At the rev-vdW-DF2 level, the reaction Rh(CH2CHCH2)3* + H* → Rh(CH2CHCH2)2* + CH3CHCH2* on Rh(100) (remark: the saddle is only one stage's, and another may be higher; the barrier may be far too high, as the path may not begin at the reactant's lowest pose; the path may not begin at the reactant's pose; DFT didn't follow the whole path; the saddle is mainly another motion than the bond's breaking) shows a d(Rh–C) at the transition state for the bond being cleaved of 2.22 Å, a C-H separation at the saddle point for the nascent bond of 1.26 Å, a rigid-slab imaginary frequency at the first-order saddle point, given as a positive number of 131 cm^-1, a net Bader charge on the adsorbate in the activated complex of -0.30 e and a ZPVE correction to the forward barrier height of 0.03 eV.